Computed values

Formula & Symmetry & Method & Remark & Energy of mixing from In3GaO6 and Al3GaO6 in the R3 structure [meV/atom] \\
\hline
ordered AlIn0.5Ga0.5O3 & #146 & LAK & doubtful: it includes the strain energy of another functional's geometry & 41.71 \\